Q: What does r2SCAN give for La2Au3Sb [Pmm2]?
A: The imaginary part of the interband dielectric function at 3 eV is 11 and the imaginary part of the interband dielectric function at 5 eV is 7.6.

Q: What does r2SCAN give for orthorhombic Ag$_{2}$Au$_{2}$Zn [Cmc2$_{1}$]?
A: The imaginary part of the interband dielectric function at 0.5 eV is 116, the imaginary part of the interband dielectric function at 0.75 eV is 79, the imaginary part of the interband dielectric function at 1 eV is 38, the imaginary part of the interband dielectric function at 1.25 eV is 24, the imaginary part of the interband dielectric function at 1.5 eV is 16 and the imaginary part of the interband dielectric function at 2 eV is 8.0.

Q: What does r2SCAN give for Ca3Ag2Ge4 [C2/m]?
A: The imaginary part of the interband dielectric function at 3 eV is 13 and the imaginary part of the interband dielectric function at 5 eV is 6.2.

Q: What does r2SCAN+rVV10 give for tetragonal La$_{2}$YMgO [P4/mmm]?
A: The imaginary part of the interband dielectric function at 0.5 eV is 34, the imaginary part of the interband dielectric function at 0.75 eV is 26, the imaginary part of the interband dielectric function at 1 eV is 21, the imaginary part of the interband dielectric function at 1.25 eV is 23, the imaginary part of the interband dielectric function at 1.5 eV is 21 and the imaginary part of the interband dielectric function at 2 eV is 21.